First-principles data

compound, symmetry, case, functional, substitution energy [eV]
zirconium zinc nitride Zr₂ZnN, "R3̄m, #166", "Sn atom occupying a Zr lattice site, sublattice concentration 1/14", GGA-PBEsol, 1.74